{"compound": "zirconium triselenide", "space_group": "P2_1/m, monoclinic", "system": "nanosheet, 1 layer", "expt.": "bulk ZrSe3 (ZrSe3 type, P21/m): optical gap 1.2 eV (optical absorption)", "method": "LDA+SOC", "calculated band gap [eV]": 0.4}
{"compound": "Bi2SSeTe", "space_group": "R3m", "system": "sheet, 3 layers", "method": "PBEsol+D3(BJ)", "remark": "doubtful", "electron affinity [eV]": 4.5}
{"compound": "Hf2Ge", "space_group": "I4/mcm, tetragonal", "method": "revPBE", "density of states within about 0.4 eV of the Fermi level [states/eV per atom]": 0.419}
{"compound": "ZrSiC2", "space_group": "P3m1, trigonal", "system": "neutral antisite Zr on the Si sublattice (site 1 of 3), 36-atom cell, from the pure elements", "method": "PBEsol", "remark": "doubtful: it includes the strain energy of another functional's geometry", "formation energy [eV]": -0.8}